Computed values

Crystal, Case, Functional, Remark, Result
gas-phase dissociation BHEt → BH + C2H5, -, r2SCAN-D4//ωB97X-D3(BJ), not checked against measurements, bond dissociation energy (BDE) at 0 K 3.73 eV
Si(111) slab bearing a single chemisorbed OH on every top-layer atom, "band of the O-H stretch of OH bonded to Si (9 modes per cell), lateral cell size 1.2 nm²", DFT (PBEsol), an idealized termination, harmonic vibrational frequency (intensity-weighted average) 3664 cm⁻¹